* low-density non-crystalline InGaZnO4 (mass density 5.53 g/cm³), O atom (bonded to 3 In and 1 Zn; 3.23 Å from the defect) at an O vacancy (charge 0; the missing O was bonded to 2 In and 1 Zn; nearest metals In at 1.6 Å, In at 1.9 Å, Zn at 3.4 Å, Zn at 3.4 Å and Zn at 3.5 Å): HSE06 on r2SCAN geometries (remark: such values missed their lab check; a learned potential made the glass) ¹⁷O QCC (C_Q) -1.68 MHz